DFT results

When the aqueous conversion of [Ga(C3H7NO2)(OH)(H2O)4]²⁺ (octahedral, singlet, ligand bound by 1 carboxyl O, protonated at amine N) to [Ga(C3H7NO2)(OH)(H2O)3]²⁺ (octahedral, singlet, ligand bound by 2 carboxyl O, protonated at amine N) (balanced by liquid water; ligand, in any protonation state: β-alaninate) is calculated with r²SCAN-D4/SMD//B3LYP-D4 with no outer waters (remark: not checked against measurements), the standard Gibbs energy change at 25 °C is 7.6 kJ/mol.
When the reaction aniline → aniline* (which only swaps a proton with the surface) on OH-terminated amorphous TiO$_{2}$ (4.1 OH nm⁻²) (1.46 nm² supercell) is calculated with HSE06-D3(BJ)//r²SCAN+rVV10 (remark: not checked against measurements; one patch of a glass that a learned potential made; other bonds change too; the step only swaps a proton, and leaves the molecule whole), the reaction energy (from the separated reactants to the adsorbed products) is -1.25 eV.
We ran r²SCAN+rVV10 on a Cl atom (bonded to Si, and to Ti of the surface; one of 2 alike) of intact adsorbed SiHCl3 on bare C54-TiSi2(001) (coverage 0.64 per nm²) (remark: the thin slab distorts; the surface is metastable, as it has a lower form; at best metastable, as a reacted form is lower) and found that its bond length Cl-Si is 2.07 Å, its bond length Cl-Ti (to the surface) is 2.77 Å and its height above the adsorbate-free surface's top heavy atom is 2.7 Å.
We ran harmonic transition-state theory on rev-vdW-DF2 on the reaction MoO2Cl2* → MoOCl2* + O* on Si-terminated tetragonal MoSi2(112) precovered with 8.1 Cl per nm² (1.24 nm² cell) (remark: this method missed its lab check on clean surfaces' barriers; the surface itself rearranges; the layer rearranges into a higher form than its reference, and a lower one may exist; it may split as it lands; the layer has a lower arrangement that the search missed; may include a further rebuilding of the surface; may be too fast, as any rise to the separated fragments isn't counted) and found that its log10 of the forward rate constant in s⁻¹ (200 °C) is 9.9, its log10 of the forward rate constant in s⁻¹ (300 °C) is 10.4 and its log10 of the forward rate constant in s⁻¹ (400 °C) is 10.8.
We ran rev-vdW-DF2//r²SCAN+rVV10 on the reaction O-H* + HfCl4 → O-HfCl3* + HCl on TiN(111) ending in a complete oxygen layer at the would-be nitrogen sites, with every third O atom bonded to H (0.93 nm² supercell) (remark: r2SCAN+rVV10 missed its lab check on barriers; a higher saddle may lie on the way; other bonds change too) and found that its transition-state energy (relative to the separated reactants) is -0.89 eV.
We ran HSE06 on a Si dangling bond (backed by two Si and one O) with added F near the interface of HfO2/SiO2 on Si(001) (0.6 Å beneath the top (001) surface of Si in contact with SiO$_{2}$, interface 1) (remark: one site in one model; shallow levels aren't counted; a lower structure may be missing) and found that its stable charge across the gap of Si is 0.00 e.
We ran RPBE on the (11-24)[1-100] symmetric tilt grain boundary in hcp Hf (remark: the same calculation in r2SCAN missed its lab check; a lower structure may exist; may depend on the cell's size; the boundary is a wide layer) and found that its grain boundary energy is 0.626 J/m².
When a 7-layer stack of BN in Ab Bc Ca Ab Bc Ca Ab stacking (anion positions in capital letters, lowest atomic plane first) is calculated with rev-vdW-DF2 (remark: not checked against measurements), the valence band maximum relative to the vacuum above is -5.196 eV and the conduction band minimum relative to the vacuum above is -1.607 eV.
We ran ωB97M-V//r²SCAN+rVV10 on the reaction Co* + 2 Cl* + NH3(g) → Co vacancy + CoCl2(NH3)(g) at a top Co atom (originally bonded to 5 Cl) on (10$\bar{1}$4) facet of CoCl$_{2}$ (1.49 nm² surface cell) (remark: not checked against measurements) and found that its overall reaction energy per atom removed is 1.94 eV.
We ran PBEsol on Au_5/ML-WSe$_{2}$ (ML = monolayer) (non-reacted adsorption configuration) (remark: the same calculation in r2SCAN+rVV10 missed its lab check; the flat form isn't level) and found that its energy of the heaped or upright form less the flat-lying form is -0.15 eV.
When B on Ga's site in alpha-Ga2O3 in R-3c is calculated with HSE06 (remark: this charge state isn't settled), the distance from the B atom to its nearest neighbour, O (charge +4) is 1.39 Å, the displacement of the B atom from the lattice site (charge +4) is 0.97 Å, the distance from the B atom to its nearest neighbour, O (charge +3) is 1.42 Å, the displacement of the B atom from the lattice site (charge +3) is 0.87 Å, the distance from the B atom to its nearest neighbour, O (charge 0) is 1.41 Å and the displacement of the B atom from the lattice site (charge 0) is 0.81 Å.
We ran r²SCAN+rVV10//rev-vdW-DF2 on the reaction 5 Rh(acac)(CO)2(g) + 3 SiHCl3(g) + 11/2 H2(g) → Rh5Si3(s) + 5 CH3CCH(g) + 5 CH2CO(g) + 10 CO(g) + 9 HCl(g) + 5 H2O(g) (acac: acetylacetonate) (remark: this method missed its lab check, putting depositions too far uphill) and found that its electronic reaction energy is 24.66 eV, its reaction free energy with each gas at 1 bar (200 °C) is 7.90 eV, its reaction free energy with each gas at 1 bar (300 °C) is 4.68 eV and its reaction free energy with each gas at 1 bar (400 °C) is 1.50 eV.
When a freestanding [100]-oriented nanowire, 0.78 nm in diameter, of TaP in I4$_{1}$md, tetragonal (10 atoms per unit cell, composition Ta$_{5}$P$_{5}$, T = 300 K, transport along the wire axis) is calculated with PBEsol + non-self-consistent spin-orbit coupling on rescaled r²SCAN geometries (remark: not checked against measurements; very sensitive to the Fermi level), the ballistic conductance (Fermi level shifted by -0.2 eV) is 4.13 G₀, the ballistic conductance (Fermi level shifted by -0.1 eV) is 2.50 G₀, the ballistic conductance (Fermi level shifted by +0.1 eV) is 3.78 G₀ and the ballistic conductance (Fermi level shifted by +0.2 eV) is 3.98 G₀.
When a surface Ag atom (bonded to 12 Ag; 2.3 Å below the surface's top heavy atom; one of 16 alike) of clean Ag(111) surface is calculated with r²SCAN+rVV10, the shortest bond length Ag-Ag is 2.87 Å and the longest bond length Ag-Ag is 2.88 Å.
We ran HSE06 on nickel interstitial embedded in the layer of an unsupported 2H-WS$_{2}$ monolayer and found that its most stable charge with Fermi level in mid gap is 0.00 e, its highest stable charge is 1 e and its lowest stable charge is 0.00 e.
When the Si-Si cleavage reaction between F⁻(aq) and the Si(OH)$_{3}$-SiH$_{3}$ cluster model of silicon (associative pathway, 2 additional explicit waters, etchant concentration 1 mol/L) is calculated with DLPNO-CCSD(T)/CBS//B3LYP-D4 plus ωB97M-V/SMD solvation (remark: this method missed its lab check; B3LYP-D4 and ωB97M-V disagree, so the saddle may be misplaced), the Gibbs energy barrier at 25 °C (largest rise from the reactants or any minimum reached first) is 40.7 kJ/mol and the log10 of the Eyring rate per bond in s⁻¹ (25 °C, 1 mol/L of etchant) is 5.7.
When acid hydrolysis of the Si–C bond in the low-k organosilicate cluster model Si(OSiH$_{3}$)$_{3}$-CH$_{3}$ by aqueous H$_{3}$O⁺ (direct mechanism with no adduct intermediate, 3 additional explicit waters, etchant concentration 1 mol/L) is calculated with ωB97M-V/SMD//B3LYP-D4 (remark: this method missed its lab check; probably too high, as the hydronium must stay beside the bond), the electronic energy of the reactant complex relative to the separated reactants is -32.3 kJ/mol, the electronic energy of the transition state relative to the separated reactants (Si-O forms, Si-C breaks and 3 H transfers) is 141.7 kJ/mol and the electronic energy of the product complex relative to the separated reactants is -101.8 kJ/mol.
We ran CCSD(T)//PBE0-D3(BJ) on the gas-phase reaction BMe2(OtBu) → BMe2(OH) + Me2C=CH2 (remark: not checked against measurements) and found that its activation enthalpy at 298 K (one step) is 237.1 kJ/mol.
We ran r²SCAN+rVV10 on the reaction [C5H14NSi]* + Hf(MeCp)2Me(OMe) → Me* + [C5H14NSi]Hf(MeCp)2(OMe)* (Hf(MeCp)2Me(OMe) = methoxo(methyl)bis(methylcyclopentadienyl)hafnium) at a full inhibitor layer of (dimethylamino)trimethylsilane (bound by SiMe3(NMe2) → SiC5H14N* + ½ H2; 1.9 per nm²) on clean Ru(0001) surface (1.57 nm² supercell) (remark: not checked against measurements) and found that its reaction energy (from the separated reactants to the adsorbed products) is 0.37 eV.
We ran DD-r²SCAN on interstitial vanadium (V, which isn't a vacancy) in diamond cubic Si in Fd-3m (net spin 4 μB at charge +1 and 5 μB at charge 0) (remark: the spin is unsure; this level is far from its measurements) and found that its mass-weighted displacement ΔQ between the charge states (+1/0) is 0.48 amu^½ Å and its largest displacement of an atom between the charge states (+1/0) is 0.03 Å.
When a Zn atom (bonded to 4 O; 3.81 Å from the defect) at an O vacancy holding one H (charge +1; as H on metal; the missing O was bonded to 2 In and 1 Ga; nearest metals Ga at 1.5 Å, In at 2.2 Å, In at 2.7 Å, Ga at 3.5 Å and Ga at 3.6 Å) in amorphous InGaZnO4 (cooled at 270 K/ps) is calculated with HSE06 on r²SCAN geometries (remark: such values missed their lab check; a learned potential made the glass), the quadrupole coupling C_Q of ⁶⁷Zn is -22.6 MHz.
When the gas-phase dissociation Cu(OEt) → Cu + OEt is calculated with r²SCAN-D4//ωB97X-D3(BJ) (remark: not checked against measurements; a structure keeps a stray imaginary mode), the bond dissociation energy at 0 K is 2.48 eV.
When an isolated pair of neutral Sb and La atoms (lowest electronic state found, the interaction energy over the bare nuclei's repulsion) is calculated with scalar-relativistic r²SCAN (remark: not checked against measurements; r2SCAN's free La atom has a configuration that isn't the lowest in CCSD(T)), the screening function (1.2 Å apart) is 0.00417, the screening function (1.3 Å apart) is 0.00315, the screening function (1.4 Å apart) is 0.00238, the screening function (1.5 Å apart) is 0.00177, the screening function (1.6 Å apart) is 0.00130 and the screening function (1.8 Å apart) is 0.000659.
When the reaction Ga(CH3)3(g) → Ga(CH3)2* + CH3* (dissociative adsorption; Ga(CH3)2 goes to the P atom and CH3 to the In atom) at two bonded surface atoms (bare In and bare P) on clean (110) surface of InP (1.47 nm² supercell) is calculated with r²SCAN+rVV10, the change in the cell's outward dipole (at the transition state, from the surface before the step) is 0.25 e Å and the change in the cell's outward dipole (with the products adsorbed, from the surface before the step) is 0.28 e Å.
When a Zn atom (bonded to 4 O; 3.30 Å from the defect) at an O vacancy holding one H (charge +1; as H on metal; the missing O was bonded to 3 In and 1 Zn; nearest metals Zn at 2.0 Å, In at 2.2 Å, In at 2.5 Å, In at 2.5 Å and In at 3.6 Å) in amorphous indium gallium zinc oxide with an atomic ratio of In:Ga:Zn = 3:1:2 is calculated with r2SCAN (remark: not checked against measurements; a learned potential made the glass; without the cell's charged background, about 0.2 eV higher per unit of positive charge; with the core hole its sign may differ), the initial-state Zn 1s binding-energy shift (relative to its element's mean in the defect-free film) is 0.15 eV and the initial-state Zn 1s binding-energy shift (relative to the same atom without the defect) is 0.06 eV.
We ran HSE06 on Ti$_{\mathrm{Hf}}$ in ordered Hf$_{0.5}$Zr$_{0.5}$O$_{2}$ in Pc, monoclinic (polar orthorhombic phase, Hf and Zr in alternate (001) planes, charge -1, spin 1/2, about C1 symmetry, nucleus: Ti with 7 O at 2.03 to 2.42 Å, part of the defect and with the most spin) and found that its net spin on the atom (in its Voronoi cell) is 0.909 electrons, its net s spin on the atom (in its PAW sphere) is 0.005 electrons, its net p spin on the atom (in its PAW sphere) is 0.006 electrons and its net d spin on the atom (in its PAW sphere) is 0.876 electrons.
We ran r²SCAN+rVV10 on rescaled rev-vdW-DF2 geometries on I substituting for one Al atom in the top layer of Al/Ni-terminated NiAl(110) (structural relaxation displaces iodine from the site) (remark: the same calculation in rev-vdW-DF2 missed its lab check on pure metals; metastable, as the impurity lies lower away from the site) and found that its substitution energy (I taken from gaseous HI minus ½ H2, Al returned to solid Al) is 0.63 eV and its segregation energy (from the like site 4.2 Å deep, negative if this site is favored) is -4.54 eV.
We ran scalar-relativistic r²SCAN on a free pair of neutral chromium and nickel atoms (lowest state found, E$_{int}$/V$_{nn}$, with V$_{nn}$ the nuclear repulsion energy) (remark: not checked against measurements) and found that its screening function (0.6 Å apart) is 0.0354, its screening function (0.7 Å apart) is 0.0226, its screening function (0.8 Å apart) is 0.0150, its screening function (0.9 Å apart) is 0.0100, its screening function (1 Å apart) is 0.00658 and its screening function (1.1 Å apart) is 0.00427.
We ran LAK + a Boltzmann-Landauer line model on a polycrystalline CsCl-type RuAl interconnect line with no liner (trench twice as deep as wide, 295 K, diffuse walls, grains as long as the conductor is wide) (remark: not checked against measurements; some of the line model's inputs missed their lab checks; the grain boundaries' resistance may not be converged; a grain boundary is taken without spin, though a magnetic state lies lower; another form of a grain boundary would change it) and found that its resistance per length (8 nm wide trench) is 2600 Ω/μm, its resistance per length (10 nm wide trench) is 1410 Ω/μm, its resistance per length (15 nm wide trench) is 475 Ω/μm, its resistance per length (20 nm wide trench) is 225 Ω/μm and its resistance per length (50 nm wide trench) is 23.8 Ω/μm.
We ran binary-encounter-Bethe (BEB) theory on Hartree-Fock orbitals with an ωB97M-V threshold on gaseous ScBr3 (name: scandium tribromide) (remark: not checked against measurements; Hartree-Fock's electronic state may differ from DFT's) and found that its peak total electron-impact ionization cross section is 14.7 Å² and its electron energy at the peak of the ionization cross section is 63 eV.
We ran r²SCAN+rVV10//rev-vdW-DF2 on the reaction CH3C(CH2)CH2* → tmm* + H* on Cu(111) (tmm: trimethylenemethane) (remark: the same calculation in rev-vdW-DF2 missed its lab check) and found that its activation barrier from the adsorbed reactant is 0.98 eV.
When the gas-phase dissociative ionization e⁻ + BO → B⁺ + O + 2 e⁻ is calculated with PBE0-D3(BJ)//ωB97X-D3(BJ) (remark: not checked against measurements), the thermochemical threshold energy at 0 K is 16.97 eV.